{"compound": "PtCl on the Si-terminated PtSi(011) surface (axes b < a < c)", "method": "rev-vdW-DF2", "net Bader charge on the adsorbate [e]": -0.93, "work function change on adsorption (one adsorbate per 1.58 nm²) [eV]": 0.50, "highest harmonic wavenumber of the adsorbate [cm-1]": 356}
{"compound": "nitrogen substituting for oxygen in amorphous InGaZnO₄ with a low density of 4.75 g/cm³", "system": "O site originally coordinated by Ga (1.83 Å), Zn (2.00 Å) and In (2.06 Å)", "method": "HISS", "remark": "a learned potential made the glass; not checked against measurements, and a related check on crystals missed; one site in one model", "reaction energy of filling the O vacancy (negative if favourable) (from ½N2, charge 0 when empty and -1 when filled, Fermi level at the conduction band minimum) [eV]": -0.37, "reaction energy of filling the O vacancy (negative if favourable) (from ½N2, charge +2 when empty and -1 when filled, Fermi level at the conduction band minimum) [eV]": -1.63}
{"compound": "substrate-free film of 3 cation layers cut parallel to (0001) from a wurtzite-type AlN crystal (P63mc)", "system": "2×2 supercell, 3 F⁻ adsorbed on the positive surface and as many H⁺ on the negative surface per 33 Å² cell", "method": "HSE06 on r²SCAN+rVV10 geometries", "remark": "not checked against measurements; sensitive to the arrangement of H; the k-mesh can miss a band edge", "electron affinity (from the bulk band edge, polarization's positive face) [eV]": 4.23, "electron affinity (from the bulk band edge, polarization's negative face) [eV]": -0.59}
{"compound": "antipolar Pbca phase of ZrO₂ with 6.25% of the cations replaced by Al, another 6.25% by Ga and 3.12% of the O atoms removed for charge compensation", "system": "zero pressure, one Zr₂₈Al₂Ga₂O₆₂ SQS", "method": "HSE06 on r²SCAN+rVV10 geometries", "remark": "not checked against measurements", "theoretical band gap (counting any defect levels) [eV]": 5.3}
{"compound": "the gas-phase dissociation NbF5(PH3) → NbF5 + PH3", "method": "PBE0-D3(BJ)//ωB97X-D3(BJ)", "remark": "not checked against measurements", "bond dissociation energy at 0 K [eV]": 0.49}
{"compound": "amorphous SiO2 with 4.1 OH per nm²", "system": "Cl atom (bonded to Mo; one of 4 alike) of intact adsorbed MoOCl4, coverage 0.69 per nm²", "method": "r²SCAN on r²SCAN+rVV10 geometries", "remark": "one small patch, and a learned potential made the glass; the surface is metastable, as it has a lower form", "Bader charge of Cl (ground state) [e]": -0.44, "Bader charge of Cl (with the core hole, counting its charge) [e]": 0.10, "adsorbate's gain of Bader electrons with the core hole (which overstates the charge transfer)": 0.07, "range of the initial-state Cl 2p3/2 shifts over the like atoms (highest less lowest) [eV]": 0.39}
{"compound": "InBr₃-adsorbed hydroxylated α-Al₂O₃ (0001) surface, 15.3 bridging OH groups/nm²", "system": "0.73 intact molecules per nm²", "method": "rev-vdW-DF2//r²SCAN+rVV10", "remark": "not checked against measurements; counts from the monomer, though the vapour can be largely dimers", "adsorption energy (negative if bound) [eV]": -2.08}
{"compound": "gaseous Ru(allyl)I⁻", "system": "doublet, anion of: (allyl)iodoruthenium", "method": "ωB97X-D3(BJ)", "zero-point energy [eV]": 1.903}
{"compound": "ligand redistribution TiF₄(g) + SiH₂Cl₂(g) → TiHF₃(g) + SiHCl₂F(g)", "method": "ωB97M-V//ωB97X-D3(BJ)", "Eckart tunneling factor at the highest transition state (100 °C)": 1, "Eckart tunneling factor at the highest transition state (200 °C)": 1, "Eckart tunneling factor at the highest transition state (300 °C)": 1, "Eckart tunneling factor at the highest transition state (400 °C)": 1}
{"compound": "gas-phase dissociative electron attachment e⁻ + Ta(NMe2)2 → Ta(NMe2)⁻ + NMe2", "method": "ωB97M-V//ωB97X-D3(BJ)", "remark": "not checked against measurements", "thermochemical threshold energy at 0 K [eV]": 3.72}
{"compound": "stack of two oppositely oriented HfS₂ monolayers in the AbC CbA arrangement", "system": "biaxial strain of +4%, stacking sequence read from the bottom up, capital letters denote anions", "method": "HSE06-D3(BJ) on r²SCAN+rVV10 geometries", "remark": "not checked against measurements; sensitive to the layer spacing, which this method didn't relax", "energy relative to AbC AcB stacking [meV per unit cell]": 101.33}
{"compound": "HfZrO4", "space_group": "Pc", "system": "vacancy of Zr next to interstitial H, polar orthorhombic phase, Hf and Zr in alternate (001) planes, charge -1", "method": "r2SCAN meta-GGA", "remark": "such values missed their lab check", "initial-state O 1s binding-energy shift from the perfect crystal (one atom 1.6 Å from the defect's centre) [eV]": 0.58, "initial-state O 1s binding-energy shift from the perfect crystal (one atom 1.9 Å from the defect's centre) [eV]": 1.18, "initial-state O 1s binding-energy shift from the perfect crystal (one atom 2.0 Å from the defect's centre) [eV]": -0.85, "initial-state O 1s binding-energy shift from the perfect crystal (one atom 2.3 Å from the defect's centre) [eV]": -0.71, "initial-state O 1s binding-energy shift from the perfect crystal (one atom 2.4 Å from the defect's centre) [eV]": 1.90, "initial-state O 1s binding-energy shift from the perfect crystal (one atom 2.8 Å from the defect's centre) [eV]": 0.01}
{"compound": "hexagonal GaN", "system": "Ge_N, charge 0, spin 1/2, about C1 symmetry, nucleus: Ge with 4 Ga at 2.24 to 2.33 Å, part of the defect and with the most spin", "method": "HSE06 hybrid DFT", "remark": "the isotropic part lacks core polarization", "isotropic ⁷³Ge hyperfine coupling a [MHz]": 11.1, "axial ⁷³Ge hyperfine coupling b (A∥ = a + 2b) [MHz]": -27.4}
{"compound": "Hf", "space_group": "No. 194", "system": "⟨a⟩ edge dislocation on the basal plane, slip vector 1/3⟨11-20⟩, slip plane (0001), line sense along ⟨1-100⟩, arrayed dipoles with a core-to-core spacing of 27 Å", "method": "DFT (PBEsol)", "remark": "not checked against measurements", "line energy (core and elastic parts) [eV/Å]": 0.873, "prelogarithmic elastic factor [eV/Å]": 0.370, "excess volume per unit length [Å³/Å]": 2.1}
{"compound": "ZrO₂:Mg (Pca2₁, 6.25% cation-site substitution, 3.12% of O sites vacant for charge balance)", "system": "zero pressure, one Zr₃₀Mg₂O₆₂ SQS", "method": "HSE06 hybrid DFT", "remark": "not checked against measurements", "lattice constant a [Å]": 5.241, "lattice constant b [Å]": 5.062, "lattice constant c [Å]": 5.094}
{"compound": "the gas-phase reaction [La(NH2)3]2 → 2 La(NH2)3", "method": "CCSD(T)//PBE0-D3(BJ)", "remark": "not checked against measurements", "dissociation enthalpy at 298 K [kJ/mol]": 251.2}